r²SCAN+rVV10 gives the reaction C4H10O3P* → C4H10O2P* + O* at a full inhibitor layer of butylphosphonic acid (bound by BuPO3H2 → PC4H10O3* + H*; 3.8 per nm²) on clean TiSi2(001) with the C54 structure (lateral cell area: 1.57 nm²) (remark: the slab has a lower form) a Bader charge on the reacting Ti atom in the transition state of 1.44 e, a Bader charge on the reacting P atom in the transition state of 2.97 e and a Bader charge on the reacting O atom in the transition state of -1.55 e.
detailed balance with unit sticking on r²SCAN+rVV10//rev-vdW-DF2 predicts that CH3CH(CH3)CH3 adsorbed on Al/Co-terminated CoAl(110) (remark: the same calculation in rev-vdW-DF2 missed its lab check on binding energies; the slab's lower magnetic state isn't used) has a log10(kd/s⁻¹) for desorption at 200 °C of 10.1, a log10(kd/s⁻¹) for desorption at 300 °C of 11.0 and a log10(kd/s⁻¹) for desorption at 400 °C of 11.6.